Calculated properties

[DFT-r2SCAN] GeSiC2 in R3m, at 5 GPa: cell length a = 3.127 Å, unit-cell parameter c = 16.04 Å, ρ = 4.577 g/cm^3, ⟨dNN⟩ = 1.761 Å, minimum first-shell distance around Si = 1.912 Å, longest Si–X distance (X = first-shell neighbor) = 1.912 Å
[DFT-HSE06] KGaGeSeS3 in P1: cell length a = 6.385 Å, length of lattice vector b = 6.425 Å, unit-cell parameter c = 6.524 Å, ρ = 2.999 g/cm^3, ⟨dNN⟩ = 2.380 Å
[r2SCAN+D3(BJ)] AlSeAt in C2/m: cell length a = 15.01 Å, length of lattice vector b = 3.960 Å, unit-cell parameter c = 7.191 Å, ρ = 5.173 g/cm^3, ⟨dNN⟩ = 2.488 Å, mean bond length at the Se site for 3-fold coordination = 2.456 Å
[DFT-r2SCAN] GaAl2BP4 in R3m, -2.4% biaxial strain in the (0001) plane: cell length a = 3.627 Å, unit-cell parameter c = 37.12 Å, ρ = 3.044 g/cm^3, ⟨dNN⟩ = 2.192 Å, minimum first-shell distance around Al = 2.286 Å, longest Al–X distance (X = first-shell neighbor) = 2.373 Å